Calculated properties

crystal & symmetry & system & theory & nearest-neighbor distance averaged over all atoms [Å] & slab thickness between the outermost nuclei [Å] & closest atom–atom distance [Å] \\
\hline
magnesium metagermanate & C2/m & (100)-oriented surface, 16.0 Å thick film & PBEsol & 1.873 & 14.88 & 1.757 \\